Calculated properties

With harmonic transition-state theory on RPBE//rev-vdW-DF2, we obtain for the elementary step SiH3CH3* → SiH2CH3* + H* on the Cl-precovered (6.3 per nm²) Si-terminated PtSi(011) surface, axes b < a < c (supercell area of 1.58 nm²) (remark: the surface itself rearranges; the reactant is unbound in this method, so this means little) a log10(k_f/s⁻¹) at 200 °C of -2.0, a log10(k_f/s⁻¹) at 300 °C of 0.2 and a log10(k_f/s⁻¹) at 400 °C of 1.7.